Computed values

Within MGGAC, MgHg4STe4 in I-4m2 (at 3 GPa) is found to have a calculated Eg of 1.0 eV. SrPd2Zn in R-3m was studied in HSE06, where its calculated Eg equals 0.0 eV. SrMgPtGe2 in I-4m2 was studied in HSE12, where its calculated Eg equals 0.0 eV. Within HSE06, Ti2W3CN4 in P3m1 is found to have a calculated Eg of 0.0 eV. Within HSE06, HgZnSe2 in P63mc is found to have a calculated Eg of 0.7 eV. Within HSE06, BaSrBi2S5 in Cm is found to have a calculated Eg of 2.0 eV. Experimentally, unstrained HgSe (F-43m) has a band gap of 0.0 eV (zero-gap material). zinc-blende HgSe in F-43m (-1% biaxial strain in the (110) plane) was studied in GGA-PBEsol, where its calculated Eg equals 0.0 eV. In the lab, Ga2Se3 (phase not stated) shows a band gap of 1.98 eV. orthorhombic Ga2Se3 was studied in HSE06, where its calculated Eg equals 1.6 eV. Within r²SCAN50, alpha-SrSiO3 (+0.8% biaxial strain in the (100) plane) is found to have a calculated Eg of 9.6 eV. Within HSE06, In3AlP2As2 in Amm2 (+0.5% uniaxial strain along [001]) is found to have a calculated Eg of 1.3 eV. Within optB86b-vdW, Cd4MgSe5 in R-3m (on the lattice of Ca4MgSe5) is found to have a calculated Eg of 0.0 eV. Within HSEsol, ZnGe in P-1 (on the lattice of AlGe) is found to have a calculated Eg of 0.0 eV. Hf5Au in P4/mmm was studied in HSE06, where its calculated Eg equals 0.0 eV. Within HISS+SOC, CdMg2Zn2Se5 in R3m is found to have a calculated Eg of 2.5 eV. Within GGA-PBEsol, Pt4Ag6LiAu in I4/mmm is found to have a calculated Eg of 0.0 eV. cubic MgZrF6 was studied in r²SCAN, where its calculated Eg equals 7.6 eV.